- AlGaB2Sb3As (Pm, No. 6): r2SCAN+SOC energy of mixing from AlB3Sb3As and AlGa3Sb3As in the Pm structure 28.34 meV/atom